DFT results

formula, case, theory, remark, E_des of the gaseous product [eV]
amorphous SiO₂ bearing 2.1 trimethylsiloxy groups and 2.1 OH groups per nm², "etch step (*O)3Si(OSi(CH3)3) + HF(g) + NH3(g) → (*O)2SiF(OSi(CH3)3) + *OH + NH3(g) (HF breaking the Si-O back bond, with NH3 as the proton's relay), surface Si with pre-reaction bonds to O of 1.59, 1.61, 1.65 and 1.65 Å, of which the 1.61 Å one breaks, lateral cell area 1.45 nm²", RPBE//r2SCAN+rVV10, not checked against measurements; a better way to the gas may need less; one patch of a glass that a learned potential made; one site of one small amorphous model, 0.26